Simulation summary

γ-Y2Si2O7 by r2SCAN → isochoric specific heat at 298 K 0.541 J/(g K)
Ca7CuPt2O12 (space group C2), at 600 K by r2SCAN → frequency below which heat is carried (50%) 62 cm-1, frequency below which heat is carried (90%) 214 cm-1
Sb8Se9S3 (space group P-1), holes by HSE06 → highest power factor over relaxation time (300 K) 10 ×10¹⁰ W/(m K² s), highest power factor over relaxation time (600 K) 18 ×10¹⁰ W/(m K² s), highest power factor over relaxation time (900 K) 22 ×10¹⁰ W/(m K² s)
LiNi(SO4)F (space group P-1, triclinic), for T = 300 K by r²SCAN+U → median free path (heat carriers) 15 nm, median speed (heat carriers) 3.0 km/s, median lifetime (heat carriers) 4.6 ps
ZnSe, for T = 300 K by r2SCAN → cubic forces at classical thermal displacements percent of harmonic 22, four phonon percent of heat carrying phonons scattering 16, tunnelling percent of conductivity 1
Ba3CoRu2O9 (space group Cmcm, orthorhombic), for T = 600 K by r²SCAN+U → frequency below which heat is carried (50%) 57 cm-1, frequency below which heat is carried (90%) 250 cm-1
SrCaNiWO6 (space group Pc, monoclinic) by r²SCAN+U and HSE06 (remark: signs depend on the cell's orientation) → piezoelectric strain coefficient (d11) -2.1 pC/N, piezoelectric strain coefficient (d12) 0.1 pC/N, piezoelectric strain coefficient (d13) 1.6 pC/N, piezoelectric strain coefficient (d15) 1.5 pC/N, piezoelectric strain coefficient (d24) -2.7 pC/N, piezoelectric strain coefficient (d26) -0.7 pC/N
Nb3AlC2 (space group P63/mmc) by r2SCAN → mean on site force constant (Nb) 284 N/m, mean on site force constant (Al) 103 N/m, mean on site force constant (C) 258 N/m
spinel CuInSnS4 (space group Imma, orthorhombic), electron carriers by HSE06 + SOC → Seebeck coefficient at 900 K (doping 1e+18 per cm³) -581 μV/K, Seebeck coefficient at 900 K (doping 1e+19 per cm³) -387 μV/K, Seebeck coefficient at 900 K (doping 1e+20 per cm³) -199 μV/K, Seebeck coefficient at 900 K (doping 1e+21 per cm³) -63 μV/K
Ba3InSe4Br (space group I4/mcm, tetragonal) by r²SCAN and r²SCAN+rVV10 → highest polar longitudinal frequency 257 cm-1
CaSn(H2PO2)6 (space group R-3, rhombohedral) by r²SCAN+rVV10 → rms displacement at 298 K (P, c) 0.123 Å, rms displacement at 298 K (P, perpendicular to c) 0.145 Å, rms displacement at 298 K (O, c) 0.135 Å, rms displacement at 298 K (O, perpendicular to c) 0.185 Å
AgVF6 (space group P42/mcm) by HSE06 → electronic permittivity 3.14, refractive index 1.77, birefringence 0.010, reflectance below the gap 0.077, electronic polarisability 10.4 Å³ per formula unit